{"compound": "the aqueous cleavage of the Si-O bond of Si(CH3)3-OSi(OH)3 (a cluster model of a silylated oxide or low-k film) by H2O2 (keeping its O-O bond)", "system": "3 further explicit waters, etchant at 1 mol/L, associative path", "method": "ωB97M-V/SMD//B3LYP-D4", "remark": "this method missed its lab check", "free energy of the pre-reaction complex with respect to the isolated reactants at 25 °C [kJ/mol]": 18.0, "ΔG of the adduct intermediate with respect to the separate reactants at 25 °C [kJ/mol]": 136.7, "G_rel of the product complex (25 °C, reference: infinitely separated reactants) [kJ/mol]": 37.6}
{"compound": "OH-covered monoclinic HfO2(-111) (2.3 terminal OH nm⁻², 2.3 bridging OH nm⁻²)", "system": "band of the bend of OH bonded to two Hf (the 2nd highest in wavenumber of 5 such; one mode per cell) at the reacting site after the step O-HfCl3* + H2O → O-HfCl2(OH)* + HCl (earlier: HfCl4 binds at O-H and loses Cl as HCl), supercell cross-section 1.3 nm²", "method": "r2SCAN+rVV10", "remark": "such values missed their lab check in r2SCAN+rVV10; the product may have lower forms", "harmonic wavenumber [cm⁻¹]": 775}
{"compound": "w-Al0.75Sc0.25N with mutually compensating cation and nitrogen vacancies (2.08% and 2.08% of the respective sublattices)", "system": "zero stress, one Al35Sc12N47 special quasirandom structure (SQS)", "method": "HSE06", "remark": "the same calculation in r2SCAN+rVV10 missed its lab check", "basal-plane high-frequency permittivity ε∞,11, 3 ∥ c": 4.60, "ε∞,∥": 4.84}
{"compound": "amorphous indium gallium zinc oxide with an atomic ratio of In:Ga:Zn = 1:1:2", "system": "O atom (bonded to 2 In, 1 Ga and 1 Zn; 3.02 Å from the defect) at an O vacancy holding one H (charge +1; as H on metal; the missing O was bonded to 1 In, 1 Ga and 2 Zn; nearest metals In at 2.0 Å, Zn at 2.3 Å, Zn at 2.4 Å, Ga at 2.7 Å and Zn at 3.5 Å)", "method": "HSE06 on r2SCAN geometries", "remark": "such values missed their lab check; a learned potential made the glass; includes a lasting rearrangement of the glass", "¹⁷O NMR quadrupolar coupling parameter C_Q [MHz]": -3.95}
{"compound": "gas-phase dissociative ionization e⁻ + Ru(allyl)I → Ru(allyl)⁺ + I + 2 e⁻", "method": "B2GP-PLYP-D3(BJ)//ωB97X-D3(BJ)", "remark": "not checked against measurements", "thermodynamic threshold energy at 0 K [eV]": 9.65}
{"compound": "amorphous In-Ga-Zn oxide (In:Ga:Zn = 5:1:6)", "system": "O atom (bonded to 1 In and 3 Zn; 3.49 Å from the defect) (the lower in coupling of 2 such) at an O vacancy holding one H (charge -1; as H on metal; the missing O was bonded to 2 In and 2 Zn; nearest metals Zn at 1.8 Å, In at 2.0 Å, Zn at 2.3 Å, In at 2.7 Å and In at 3.7 Å)", "method": "r2SCAN", "remark": "such values missed their lab check; a learned potential made the glass; it may ionize in a larger cell; metals trap two of the electrons, and in HSE06 such forms are almost never as stable as charge +1", "¹⁷O NMR quadrupolar coupling parameter C_Q [MHz]": 1.41, "asymmetry ηQ of the quadrupole coupling tensor": 0.48}
{"compound": "Co(iPr-amd) adsorbed on Co/Si-terminated CoSi(100)", "system": "iPr-amd: N,N'-diisopropylacetamidinate", "method": "RPBE//rev-vdW-DF2", "remark": "the same calculation in rev-vdW-DF2 missed its lab check", "E_f (vs. Co(s), CH4(g), NH3(g), H2(g)) [eV]": 8.77}
{"compound": "hydroxylated α-Al2O3(0001), with 15.3 bridging OH per nm²", "system": "reaction O-H* + Si(nPr)Cl3 → O-Si(nPr)Cl2* + HCl (first ligand exchange), 1.37 nm² cell", "method": "transition-state theory on ωB97M-V//r2SCAN+rVV10", "remark": "r2SCAN+rVV10 missed its lab check on barriers", "log10 of the surface reaction rate constant in s⁻¹, starting from the adsorbed state, at 100 °C": -5.1, "log10 of the surface reaction rate constant in s⁻¹, starting from the adsorbed state, at 200 °C": -1.6, "log10 of the surface reaction rate constant in s⁻¹, starting from the adsorbed state, at 300 °C": 0.7, "log10 of the surface reaction rate constant in s⁻¹, starting from the adsorbed state, at 400 °C": 2.3}
{"compound": "aqueous-phase H2O2 oxidation of the Ge-H bond in the Ge(GeH3)(OH)2-H cluster model of Ge", "system": "concerted oxidation with 3 additional explicit waters, etchant concentration 1 mol L⁻¹", "method": "PBE0-D3(BJ)/SMD//B3LYP-D4", "remark": "this method missed its lab check", "free energy of the pre-reaction complex with respect to the isolated reactants at 25 °C [kJ/mol]": 13.3, "Gibbs energy barrier at 25 °C measured from the free reactants (Ge-H and O-O bond scission, Ge-O and H-O bond formation, transfer of 4 H) [kJ/mol]": 126.1, "G_rel of the product complex (25 °C, reference: infinitely separated reactants) [kJ/mol]": -361.7}
{"compound": "free-standing (100) slab of antipolar orthorhombic (Pbca) ZrO2 with 6 cation layers", "system": "H2O adsorbed on both surfaces at 2 per 27 Å² each, indexed to lattice parameters 10.1, 5.3 and 5.1 Å", "method": "LDA on r2SCAN+rVV10 geometries", "remark": "not checked against measurements; sensitive to the arrangement of H", "absolute vacuum-level difference between the two surfaces [eV]": 0.00}
{"compound": "Hf0.5Zr0.5O2 in space group Pca2₁ (No. 29)", "system": "(101) film, equibiaxial strain 0%, one SQS realization, cell contents Hf16Zr16O64", "method": "r2SCAN+rVV10", "remark": "not checked against measurements", "orientationally averaged static dielectric constant, clamped cell": 22.9, "out-of-plane static dielectric constant at fixed strain": 22.0, "average high-frequency dielectric constant ε∞": 4.90, "static dielectric tensor component ε11 at fixed strain, with 1 along the long axis a": 20.0, "ε22^S (static)": 24.8, "static relative permittivity εr along the polar c-axis at constant strain": 23.8}
{"compound": "bare (100) face of TiN", "system": "tricarbonyl(2,3-dimethylbutadiene)ruthenium adsorbed on a full inhibitor layer of 3-hexyne (bound by hexyne → C6H9* + ½ H2; 2.8 per nm²), at a gas pressure of 10 Pa, in a 1.78 nm² simulation cell", "method": "transition-state theory on rev-vdW-DF2//r2SCAN+rVV10", "remark": "not checked against measurements; its electronic state is in doubt; with estimated vibrations", "log10 of the equilibrium fractional coverage by the intact molecule at 250 °C, ignoring reactions": -11.3}
{"compound": "4H-SiC", "space_group": "P63mc", "system": "O on C's site next to interstitial H, 4H polytype, charge 0, spin 1/2, on the quasi-cubic site of C, about C1 symmetry, nucleus: Si with 1 H at 1.74 Å and 3 C at 1.86 to 1.89 Å, with the most spin", "method": "r2SCAN on HSE06 geometries", "remark": "this charge is never the stable one; the isotropic part lacks core polarization", "isotropic part of the ²⁹Si hyperfine tensor [MHz]": -461, "b(²⁹Si) (A∥ = a + 2b) [MHz]": -48.0}
{"compound": "the gas-phase ion-pair formation e⁻ + PI3 → PI2⁺ + I⁻ + e⁻", "method": "PBE0-D3(BJ)//ωB97X-D3(BJ)", "remark": "not checked against measurements", "thermodynamic threshold energy at 0 K [eV]": 7.08}
{"compound": "a-SiO2 with a surface OH coverage of 4.1 per nm²", "system": "reaction SiMe3(NHSiMe3) → hmds* + H* (by N-H scission, opening one of the surface's Si-O bonds; SiMe3(NHSiMe3) = hexamethyldisilazane), at a gas pressure of 10 Pa, in a 1.45 nm² simulation cell", "method": "transition-state theory on r2SCAN+rVV10", "remark": "this method missed its lab check on sticking probabilities; one patch of a glass that a learned potential made; the adsorbed and transition states count from slightly different forms of the surface; the product can fall back, so it assumes a further step that takes 1 s; the slab has a lower form; with estimated vibrations", "log10 of the site-normalized net reaction rate in s⁻¹ at 150 °C, with competing channels neglected": -10.5, "log10 of the site-normalized net reaction rate in s⁻¹ at 250 °C, with competing channels neglected": -11.7, "log10 of the site-normalized net reaction rate in s⁻¹ at 350 °C, with competing channels neglected": -12.4, "log10 of the site-normalized net reaction rate in s⁻¹ at 450 °C, with competing channels neglected": -13.0}
{"compound": "ZnGaInO4", "space_group": "No. 10", "system": "Se(O) defect, ordered cations, at the O site with nearest neighbours 2 Ga + 2 Zn (d_avg = 2.03 Å), spin moment 0 μB in the +2 charge state and 1 μB in the +1 charge state", "method": "r2SCAN", "remark": "one charge is never the lowest (negative U); from an extrapolated curve; such values missed their lab check", "energy released on relaxing charge state +2 from the equilibrium geometry of charge state +1 to its own [eV]": 1.07, "energy released on relaxing charge state +1 from the equilibrium geometry of charge state +2 to its own [eV]": 2.40}
{"compound": "[In(H2O)6]^3+ + CH4N2S <=> [In(CH4N2S)(H2O)5]^3+ + H2O (aqueous)", "system": "ligand, in any protonation state: thiourea", "method": "ωB97M-V/C-PCM//B3LYP-D4 with no outer waters", "remark": "the same calculation in ωB97M-V/SMD missed its lab check", "log10 of the association constant at 25 °C": 5.9}
{"compound": "single platinum adatom on suspended monolayer SnS2 (1T polytype) without defects", "method": "r2SCAN+rVV10", "remark": "this method missed its lab check", "adsorption energy at the most stable site, relative to the isolated atom (positive = bound) [eV]": 4.97, "saddle-point energy for permeation relative to the free atom [eV]": -2.69, "energy at the most stable site relative to bulk Pt [eV]": 1.14, "energy of the penetration transition state referenced to bulk Pt [eV]": 3.42}
{"compound": "amorphous In-Zn oxide (In:Zn = 5:1)", "system": "In atom (bonded to 5 O; 3.69 Å from the defect) at an O vacancy (charge 0; the missing O was bonded to 3 In and 1 Zn; nearest metals In at 1.8 Å, Zn at 2.4 Å, In at 2.6 Å, In at 2.7 Å and In at 3.0 Å)", "method": "HSE06 on r2SCAN geometries", "remark": "such values missed their lab check, which had only other elements; a learned potential made the glass; it may ionize in a larger cell", "¹¹⁵In quadrupole coupling C_Q (eQV_zz/h) [MHz]": 157}
{"compound": "W(110) (clean surface)", "system": "surface W atom (bonded to H and 10 W, and to C of the adsorbate; level with the adsorbate-free surface's top heavy atom; one of 3 alike) beside reacted Ti(NMe2)4 (split into C8H23N4Ti (on W) and H (on W)), adsorbed at a surface density of 0.88 × 10¹⁴ per cm²", "method": "r2SCAN ΔSCF on r2SCAN+rVV10 geometries", "remark": "its lab check passed, but had no case like this; other products may be lower", "binding energy Eb of the tungsten 4f7/2 level with respect to the Fermi energy after calibration to one experimental line [eV]": 31.20, "W 4f7/2 core-level shift with respect to the substrate line [eV]": -0.20, "ΔBE_initial(W 4f7/2) vs. substrate peak [eV]": -0.05, "relaxation contribution to the W 4f7/2 chemical shift with respect to the substrate peak [eV]": -0.15}
{"compound": "amorphous indium gallium zinc oxide with an atomic ratio of In:Ga:Zn = 3:1:1", "system": "O atom (neighbours Ga at 1.95 Å (which has 5 O), In at 2.12 Å (6 O), In at 2.18 Å (6 O), In at 2.18 Å (6 O)), quenched, defect-free, sample ID 3, 1 eV broadening applied, energy calibrant: measured ZnO peak", "method": "LAK with a full core hole on r2SCAN geometries", "remark": "such values missed their lab check; a learned potential made the glass", "photon energy at which the O K-edge absorption cross section first reaches 0.25 Mb [eV]": 532.32, "O K-edge XAS centroid (528–548 eV) [eV]": 538.72, "O K-edge XANES peak energy (peak 1 of 2) [eV]": 534.1, "energy of the 2nd of 2 maxima in the oxygen K-edge X-ray absorption spectrum [eV]": 539.3}
{"compound": "slab of Pca2_1 Hf0.5Zr0.5O2(001) in contact on both sides with the Si face of short-circuited CoSi2(001) electrodes", "system": "10 cation layers thick, ordered alloy, fluorite-type CoSi2 strained to match the film, abrupt interfaces, single domain, polarization referenced to cubic fluorite", "method": "LDA on r2SCAN+rVV10 geometries", "remark": "not checked against measurements; the electrode is strained by up to 5.1%", "normal component of the electric field within the film (negative if directed against the polarisation) [MV/cm]": -0.1}
{"compound": "gaseous HNEt2⁺", "system": "doublet, cation of: diethylamine", "method": "ωB97X-D3(BJ)", "Hirshfeld charge per CH3 group [e]": 0.13, "Hirshfeld charge per CH2 group [e]": 0.22, "Hirshfeld charge summed over the atoms of the NH moiety [e]": 0.30, "min. Hirshfeld spin pop., single CH3 unit": 0.01, "maximum Hirshfeld spin on an individual CH3 fragment": 0.02, "spin population on each CH2 group (Hirshfeld)": 0.14}
{"compound": "substitutional tin impurity on a host site 2.2 Å below the stepped (211) face of iridium", "method": "BEEF-vdW on rescaled rev-vdW-DF2 geometries", "remark": "the same calculation in rev-vdW-DF2 missed its lab check on pure metals", "E_sub (Sn replacing Ir, solid α-Sn and solid Ir references) [eV]": 0.33, "energy of segregation from the corresponding site 4.6 Å deep to this site (negative if favorable) [eV]": -0.42}